Calculations on rhombohedral Ag1 Al4 Co1 Ru2 (R$\bar{3}$m) with r2SCAN meta-GGA yield a lattice constant a of 4.216 Å and a length of lattice vector c of 20.71 Å.
Calculations on a neutral Co-on-Nb antisite in NbCo2Cu (Fm-3m) (32-atom cell, from the pure elements) with PET-OMat-S (machine-learned potential) yield a formation enthalpy of 1.2 eV.
Calculations on a substitutional Mg impurity at the Mn site in β-Mn$_{3}$Al$_{9}$Si (1 of 6 replaced) with r2SCAN meta-GGA (remark: doubtful: the moment doesn't fit the electron count, so bands are partly filled on this k-mesh) yield a total magnetization of the cell of 8.407 Bohr magnetons and a largest atomic spin magnetic moment of 2.182 Bohr magnetons.
Calculations on a substitutional Sb impurity at the Te site (next to 2 Ti and 1 Zr) in monoclinic ordered Zr$_{0.5}$Ti$_{0.5}$Se$_{1.5}$Te$_{0.5}$ (Pm) (1 of 4 replaced) with r2SCAN+D3(BJ) yield a substitution energy E$_{sub}$ of 1.3 eV.
Calculations on neutral interstitial Cu in rhombohedral Cd1 S5 Se1 Zn5 (R3) (supercell of 24 atoms) with r2SCAN meta-GGA yield a calculated largest energy gap near the Fermi level of 1.639 eV and a calculated gap between the highest occupied and lowest unoccupied levels of 0.000 eV.
Calculations on Ti substituting for Ni in B20 NiSi (P213) (1 in 16) with r2SCAN meta-GGA yield a lattice constant a of 4.497 Å, a mean dopant-site bond length (CN = 7) of 2.468 Å and a ΔV/V (per-atom volumes) of 2.178 %.
Calculations on a substitutional Ga impurity at the Sn site in tetragonal Br1 Cl3 Cs2 Sn1 (I4mm) (1 of 5 replaced) with vdW-DF2 (remark: doubtful) yield a total magnetization of the cell of 0.000 Bohr magnetons and a largest atomic spin magnetic moment of 0.000 Bohr magnetons.
Calculations on Al3GaC3 (Pm) with r2SCAN0 yield a median photon energy hν for optical transitions of 7.668 eV.